Simulation summary

DFT (PBEsol) run on Ga4Al2PSb5 (P3m1, #156), uniaxial strain ∥ [1-100]: +1.5% finished: mean atomic volume = 27.4 Å3/atom
hybrid DFT (HSE06) run on V4Pt5Pd (P4/mmm) finished: mean atomic volume = 14.1 Å3/atom